| Crystal | Symmetry | Case | Method | Fractional contribution to the kinetic energy of the mode from one nitrogen atom located 1.67 Å from the defect phosphorus | Fractional contribution to the kinetic energy of the mode from one nitrogen atom located 1.69 Å from the defect phosphorus | Fractional contribution to the kinetic energy of the mode from one nitrogen atom located 1.58 Å from the defect boron | Fractional contribution to the kinetic energy of the mode from one nitrogen atom located 1.64 Å from the defect phosphorus | Fractional contribution of the defect's boron atom to the kinetic energy of the mode |
|---|---|---|---|---|---|---|---|---|
| beta-N$_{4}$Si$_{3}$ | P6$_{3}$/m, no. 176 | B$_\text{Si}$-P$_\text{Si}$ associate, charge 0, C1 symmetry, local vibrational mode: the 3rd highest of 6, mostly of atoms other than the defect's P and B, in a phonon gap | r2SCAN | 0.28 | 0.28 | 0.03 | 0.03 | 0.02 |